Compound & Case & Functional & Remark & Electric quadrupole interaction constant C_Q(⁶⁷Zn) [MHz] \\
\hline
a-InGaZnO$_4$ (cooling rate 270 K/ps) & Zn atom (bonded to 4 O; 3.61 Å from the defect) at an O vacancy holding one H (charge -1; as H on metal; the missing O was bonded to 1 In, 1 Ga and 2 Zn; nearest metals Zn at 1.7 Å, Zn at 1.8 Å, Ga at 1.8 Å, In at 2.6 Å and Zn at 3.3 Å) & LAK on r2SCAN geometries & such values missed their lab check; a learned potential made the glass; it may ionize in a larger cell; metals trap two of the electrons, and in HSE06 such forms are almost never as stable as charge +1 & 19.5 \\